tetragonal CdZnTe2(100) [zincblende (110)] with a cubic barium sulfide (100) overlayer, fit 2
functional: r2SCAN+rVV10 with HSE06 band edges
hole barrier from BaS into CdZnTe2: -1.27 eV
electron barrier from CdZnTe2 into BaS: 0.264 eV

cubic boron phosphide (110) with a cubic gallium phosphide (110) overlayer
functional: r2SCAN+rVV10 with HSE06 band edges
hole barrier from GaP into BP: -0.416 eV
electron barrier from BP into GaP: -0.154 eV

monoclinic scandium tantalate (010) with a rhombohedral alumina(01-12) overlayer
functional: r2SCAN+rVV10 with HSE06 band edges
hole barrier from Al2O3 into ScTaO4: 0.535 eV
electron barrier from ScTaO4 into Al2O3: 2.94 eV

orthorhombic Cu3AsS4(010) with a hexagonal zinc sulfide (10-10) [4H polytype] overlayer
functional: r2SCAN+rVV10 with HSE06 band edges
hole barrier from ZnS into Cu3AsS4: -0.967 eV
electron barrier from Cu3AsS4 into ZnS: 1.51 eV

tetragonal silver hexafluorotantalate (102) with a trigonal silica(01-11) overlayer
functional: r2SCAN+rVV10 with HSE06 band edges
hole barrier from SiO2 into AgTaF6: -1.78 eV
electron barrier from AgTaF6 into SiO2: 0.882 eV

orthorhombic lanthanum yttrium oxide (100) with a cubic barium fluoride (110) overlayer, fit 2
functional: r2SCAN+rVV10 with HSE06 band edges
hole barrier from BaF2 into LaYO3: -4.31 eV
electron barrier from LaYO3 into BaF2: -1.84 eV

trigonal magnesium iodide (0001) with a trigonal tin disulfide (0001) overlayer, fit 2
functional: r2SCAN+rVV10 with HSE06 band edges
hole barrier from SnS2 into MgI2: -0.576 eV
electron barrier from MgI2 into SnS2: -2.43 eV

cubic silicon(100) with a cubic sodium bromide (100) overlayer
functional: r2SCAN+rVV10 with HSE06 band edges
hole barrier from NaBr into Si: -2.92 eV
electron barrier from Si into NaBr: 1.30 eV

F-43m ZnSe(110) on R-3m MgAl2Se4(0001), fit 2
functional: r2SCAN+rVV10 with HSE06 band edges
hole barrier from ZnSe into MgAl2Se4: -0.737 eV
electron barrier from MgAl2Se4 into ZnSe: -0.353 eV

monoclinic CaGa4O7(20-1) with a hexagonal boron nitride (0001) overlayer
functional: r2SCAN+rVV10 with HSE06 band edges
hole barrier from BN into CaGa4O7: 0.163 eV
electron barrier from CaGa4O7 into BN: 1.20 eV

B1 potassium fluoride (100) with a cubic strontium oxide (100) overlayer
functional: r2SCAN+rVV10 with HSE06 band edges
hole barrier from SrO into KF: 3.48 eV
electron barrier from KF into SrO: -0.146 eV

rhombohedral lanthanum aluminate (10-14) with an orthorhombic lanthanum ferrite (100) overlayer
functional: r2SCAN+rVV10 with HSE06 band edges
hole barrier from LaFeO3 into LaAlO3: 0.554 eV
electron barrier from LaAlO3 into LaFeO3: -1.03 eV

cubic pyrochlore calcium pyrotantalate (110) with a rhombohedral calcium cyanamide (01-12) overlayer
functional: r2SCAN+rVV10 with HSE06 band edges
hole barrier from CaCN2 into Ca2Ta2O7: 0.615 eV
electron barrier from Ca2Ta2O7 into CaCN2: 1.76 eV

trigonal neodymium oxyselenide (01-11) with a cubic sodium chloride (100) overlayer
functional: r2SCAN+rVV10 with HSE06 band edges
remark: 4f levels left out
hole barrier from NaCl into Nd2O2Se: -2.86 eV
electron barrier from Nd2O2Se into NaCl: 0.844 eV

α-Ge3N4(10-10) with a cubic sodium bromide (110) overlayer
functional: r2SCAN+rVV10 with HSE06 band edges
hole barrier from NaBr into Ge3N4: -0.727 eV
electron barrier from Ge3N4 into NaBr: 0.788 eV

Pnnm CaCl2(010) on Pnma SrY2O4(001)
functional: r2SCAN+rVV10 with HSE06 band edges
hole barrier from CaCl2 into SrY2O4: -0.808 eV
electron barrier from SrY2O4 into CaCl2: 0.936 eV

hexagonal tungsten disulfide (0001) with a hexagonal beryllium oxide (0001)B overlayer, fit 2
functional: r2SCAN+rVV10 with HSE06 band edges
hole barrier from BeO into WS2: -2.19 eV
electron barrier from WS2 into BeO: 5.90 eV

P42/mnm SnO2(110) on Fm-3m BaSe(100)
functional: r2SCAN+rVV10 with HSE06 band edges
hole barrier from SnO2 into BaSe: -2.82 eV
electron barrier from BaSe into SnO2: -2.63 eV

tetragonal Sm2O2Te(103) with a cubic zinc selenide (110) overlayer
functional: r2SCAN+rVV10 with HSE06 band edges
remark: 4f levels left out
hole barrier from ZnSe into Sm2O2Te: -0.352 eV
electron barrier from Sm2O2Te into ZnSe: -0.0355 eV

Fm-3m CsF(100) on Fddd SrN6(001)
functional: r2SCAN+rVV10 with HSE06 band edges
hole barrier from CsF into SrN6: -0.749 eV
electron barrier from SrN6 into CsF: 1.68 eV

zircon-type calcium chromate (101) with a cubic cadmium selenide (110) overlayer
functional: r2SCAN+rVV10 with HSE06 band edges
hole barrier from CdSe into CaCrO4: 1.73 eV
electron barrier from CaCrO4 into CdSe: -0.435 eV

orthorhombic RbO(011) with a B1 potassium fluoride (100) overlayer, fit 2
functional: r2SCAN+rVV10 with HSE06 band edges
hole barrier from KF into RbO: -5.20 eV
electron barrier from RbO into KF: -0.294 eV

orthorhombic AlInN2(100) [wurtzite (11-20)] with an orthorhombic silicon disulfide (010) overlayer
functional: r2SCAN+rVV10 with HSE06 band edges
hole barrier from SiS2 into AlInN2: -1.27 eV
electron barrier from AlInN2 into SiS2: 0.0923 eV

Fm-3m RbH(100) on P213 ZrOS(100)
functional: r2SCAN+rVV10 with HSE06 band edges
hole barrier from RbH into ZrOS: 0.193 eV
electron barrier from ZrOS into RbH: 0.613 eV

Fm-3m SrF2(110) on Fm-3m Na2Te(110)
functional: r2SCAN+rVV10 with HSE06 band edges
hole barrier from SrF2 into Na2Te: -4.99 eV
electron barrier from Na2Te into SrF2: 1.36 eV

cubic cadmium telluride (110) with a cubic aluminum arsenide (110) overlayer
functional: r2SCAN+rVV10 with HSE06 band edges
hole barrier from AlAs into CdTe: -0.148 eV
electron barrier from CdTe into AlAs: 0.541 eV

P4/nmm BiOCl(001) on P4/nmm BiOBr(001)
functional: r2SCAN+rVV10 with HSE06 band edges
hole barrier from BiOCl into BiOBr: -0.311 eV
electron barrier from BiOBr into BiOCl: 0.257 eV

trigonal silicon nitride (10-10) with a hexagonal aluminum nitride (11-20) overlayer
functional: r2SCAN+rVV10 with HSE06 band edges
hole barrier from AlN into Si3N4: -0.795 eV
electron barrier from Si3N4 into AlN: -1.29 eV

orthorhombic Rb2PtS2(001) with a tetragonal zinc fluoride (100) overlayer, fit 2
functional: r2SCAN+rVV10 with HSE06 band edges
hole barrier from ZnF2 into Rb2PtS2: -5.35 eV
electron barrier from Rb2PtS2 into ZnF2: -1.60 eV

Fd-3m MgAl2O4(110) on P42/mnm MnF2(100)
functional: r2SCAN+rVV10 with HSE06 band edges
hole barrier from MgAl2O4 into MnF2: -0.770 eV
electron barrier from MnF2 into MgAl2O4: 1.68 eV

orthorhombic silver thiophosphate (100) with a cubic potassium bromide (110) overlayer, fit 3
functional: r2SCAN+rVV10 with HSE06 band edges
hole barrier from KBr into Ag3PS4: -1.84 eV
electron barrier from Ag3PS4 into KBr: 1.38 eV

tetragonal bismuth oxytelluride (103) with a cubic zinc telluride (110) overlayer
functional: r2SCAN+rVV10 with HSE06 band edges
hole barrier from ZnTe into Bi2O2Te: -0.0530 eV
electron barrier from Bi2O2Te into ZnTe: 1.78 eV